First-principles data

formula; symmetry; functional; remark; energy of formation [eV per atom]
BaScB2O6; R-3, #148; DFT-LDA; doubtful: it includes the strain energy of another functional's geometry; -3.18